Computed values

Crystal; Symmetry; Theory; Remark; Effective mass of electrons [m_e]
CsTlIn2Br4; P2/m; GGA-PBEsol; doubtful; 0.36
BTeF; R3m; LDA; -; 0.33
SnSi₄C₅; Imm2; GGA-PBEsol; -; 0.29
Al₃NP₂; Imm2; r²SCAN; -; 0.36